TASK run on Ba2AgScO4 (P4/mmm) finished: calculated excess of the least direct gap over the band gap in TASK = 0.14 eV